First-principles data

We ran HSE06 on r2SCAN geometries on an In atom (bonded to 6 O at 2.10 to 2.44 Å) in a-InGaZnO₄ (cooling rate 3 K/ps) (quenched, defect-free, sample ID 4) (remark: such values missed their lab check, which had only other elements; a learned potential made the glass) and found that its ¹¹⁵In quadrupolar coupling constant C_Q is 346 MHz.
We ran LAK on r2SCAN geometries on an In atom (bonded to 5 O; 3.75 Å from the defect) at an O vacancy (charge 0; the missing O was bonded to 1 In, 1 Ga and 2 Zn; nearest metals Ga at 1.7 Å, Zn at 1.9 Å, Zn at 2.0 Å, In at 2.9 Å and Ga at 3.2 Å) in amorphous oxide with a metal composition of In:Ga:Zn = 4:2:3 (remark: such values missed their lab check, which had only other elements; a learned potential made the glass) and found that its ¹¹⁵In quadrupolar coupling constant C_Q is 205 MHz.
We ran LAK on r2SCAN geometries on an In atom (bonded to 5 O; 3.68 Å from the defect) at interstitial H (charge -1; as H on metal; nearest metals Zn at 1.7 Å, In at 2.1 Å, Ga at 2.2 Å, In at 3.2 Å and In at 3.7 Å) in amorphous In-Ga-Zn oxide (In:Ga:Zn = 4:1:1) (remark: such values missed their lab check, which had only other elements; a learned potential made the glass; usually not the lowest form at this charge; includes a lasting rearrangement of the glass) and found that its ¹¹⁵In quadrupolar coupling constant C_Q is -143 MHz.
When an In atom (bonded to 6 O; to 5 O without the defect; 2.94 Å from the defect) at interstitial H (charge +1; as a hydroxyl; nearest metals In at 2.5 Å, In at 2.8 Å, In at 2.9 Å, In at 3.1 Å and In at 3.1 Å) in amorphous oxide with a metal composition of In:Ga:Zn = 3:1:1 is calculated with r²SCAN (remark: such values missed their lab check, which had only other elements; a learned potential made the glass), the ¹¹⁵In quadrupolar coupling constant C_Q is -352 MHz and the quadrupolar asymmetry parameter ηQ is 0.88.
When an In atom (bonded to 5 O; to 6 O without the defect; 2.60 Å from the defect) at interstitial H (charge -1; as H on metal; nearest metals Zn at 1.7 Å, In at 1.9 Å, In at 2.6 Å, Zn at 2.7 Å and In at 3.0 Å) in amorphous In-Ga-Zn oxide (In:Ga:Zn = 2:1:1) is calculated with LAK on r2SCAN geometries (remark: such values missed their lab check, which had only other elements; a learned potential made the glass; usually not the lowest form at this charge), the ¹¹⁵In quadrupolar coupling constant C_Q is -257 MHz.
When an In atom (bonded to 6 O at 2.10 to 2.43 Å) in amorphous In-Zn-O with In:Zn = 1:1 (quenched, defect-free, sample ID 4) is calculated with LAK on r2SCAN geometries (remark: such values missed their lab check, which had only other elements; a learned potential made the glass), the ¹¹⁵In quadrupolar coupling constant C_Q is -176 MHz.
We ran HSE06 on r2SCAN geometries on an In atom (bonded to 5 O; 3.91 Å from the defect) at an O vacancy (charge +2; the missing O was bonded to 3 In; nearest metals In at 2.4 Å, In at 2.6 Å, In at 2.8 Å, In at 3.8 Å and In at 3.9 Å) in amorphous form of In₂O₃ (remark: such values missed their lab check, which had only other elements; a learned potential made the glass) and found that its ¹¹⁵In quadrupolar coupling constant C_Q is 255 MHz.
When an In atom (bonded to 6 O; 3.44 Å from the defect) at an O vacancy holding one H (charge +1; as H on metal; the missing O was bonded to 3 In; nearest metals In at 2.1 Å, In at 2.2 Å, In at 2.3 Å, In at 3.5 Å and In at 3.8 Å) in amorphous oxide with a metal composition of In:Ga:Zn = 10:1:1 is calculated with LAK on r2SCAN geometries (remark: such values missed their lab check, which had only other elements; a learned potential made the glass), the ¹¹⁵In quadrupolar coupling constant C_Q is -67 MHz.
We ran HSE06 on r2SCAN geometries on an In atom (bonded to 6 O at 2.15 to 2.31 Å) in amorphous In-Ga-O with In:Ga = 3:1 (quenched, defect-free, sample ID 4) (remark: such values missed their lab check, which had only other elements; a learned potential made the glass) and found that its ¹¹⁵In quadrupolar coupling constant C_Q is 134 MHz.
We ran HSE06 on r2SCAN geometries on an In atom (bonded to 6 O; 3.52 Å from the defect) at interstitial H (charge +1; as a hydroxyl; nearest metals In at 2.4 Å, Zn at 2.5 Å, In at 2.6 Å, Zn at 2.9 Å and In at 3.2 Å) in amorphous In-Zn-O with In:Zn = 5:1 (remark: such values missed their lab check, which had only other elements; a learned potential made the glass) and found that its ¹¹⁵In quadrupolar coupling constant C_Q is 274 MHz.
When an In atom (with a share of the trapped electrons; neighbours O at 2.16, 2.19 and 2.20 Å; nearest metal Zn at 2.75 Å; 3.31 Å from the defect) at interstitial H (charge -1; as a hydroxyl; nearest metals Zn at 2.4 Å, Zn at 2.5 Å, Zn at 2.6 Å, In at 2.8 Å and Zn at 3.1 Å) in amorphous oxide with a metal composition of In:Ga:Zn = 1:1:2 is calculated with HSE06 on r2SCAN geometries (remark: such values missed their lab check, which had only other elements; a learned potential made the glass; it may ionize in a larger cell; metals trap two of the electrons, and in HSE06 such forms are almost never as stable as charge +1), the ¹¹⁵In quadrupolar coupling constant C_Q is -248 MHz and the quadrupolar asymmetry parameter ηQ is 0.82.
We ran r²SCAN on an In atom (bonded to 5 O; 3.32 Å from the defect) at interstitial H (charge -1; as H on metal; nearest metals Ga at 1.6 Å, In at 2.5 Å, Zn at 3.3 Å, Zn at 3.3 Å and In at 3.3 Å) in amorphous oxide with a metal composition of In:Ga:Zn = 2:2:1 (remark: such values missed their lab check, which had only other elements; a learned potential made the glass; usually not the lowest form at this charge) and found that its ¹¹⁵In quadrupolar coupling constant C_Q is 99 MHz and its quadrupolar asymmetry parameter ηQ is 0.64.
We ran HSE06 on r2SCAN geometries on an In atom (bonded to 5 O at 2.08 to 2.32 Å) in amorphous oxide with a metal composition of In:Ga:Zn = 3:1:2 (quenched, defect-free, sample ID 2) (remark: such values missed their lab check, which had only other elements; a learned potential made the glass) and found that its ¹¹⁵In quadrupolar coupling constant C_Q is 411 MHz.
We ran HSE06 on r2SCAN geometries on an In atom (bonded to 5 O at 2.04 to 2.24 Å) (the higher in coupling of 2 such) in amorphous In-Zn oxide (In:Zn = 2:1) (defect-free, quenched sample 2) (remark: such values missed their lab check, which had only other elements; a learned potential made the glass) and found that its ¹¹⁵In quadrupolar coupling constant C_Q is 189 MHz.
We ran HSE06 on r2SCAN geometries on an In atom (neighbours O at 2.05, 2.17, 2.19, 2.21 and 2.37 Å; H at 1.89 Å; nearest metal Ga at 3.11 Å; 1.89 Å from the defect) at an O vacancy holding two H (charge +2; as one H on metal and a hydroxyl; the missing O was bonded to 3 In and 1 Ga; nearest metals In at 2.1 Å, Ga at 2.1 Å, In at 2.4 Å, In at 2.6 Å and In at 3.3 Å) in amorphous In-Ga oxide (In:Ga = 2:1) (remark: such values missed their lab check, which had only other elements; a learned potential made the glass) and found that its ¹¹⁵In quadrupolar coupling constant C_Q is -253 MHz and its quadrupolar asymmetry parameter ηQ is 0.60.
We ran LAK on r2SCAN geometries on an In atom (bonded to 4 O at 2.04 to 2.18 Å) in amorphous In-Ga-Zn oxide (In:Ga:Zn = 5:1:6) (defect-free, quenched sample 3) (remark: such values missed their lab check, which had only other elements; a learned potential made the glass) and found that its ¹¹⁵In quadrupolar coupling constant C_Q is 338 MHz.
We ran r²SCAN on an In atom (bonded to 6 O; 3.00 Å from the defect) at interstitial H (charge +1; as a hydroxyl; nearest metals Zn at 2.5 Å, Zn at 2.5 Å, In at 2.7 Å, Zn at 2.7 Å and In at 3.0 Å) in amorphous oxide with a metal composition of In:Ga:Zn = 2:1:3 (remark: such values missed their lab check, which had only other elements; a learned potential made the glass) and found that its ¹¹⁵In quadrupolar coupling constant C_Q is 241 MHz and its quadrupolar asymmetry parameter ηQ is 0.86.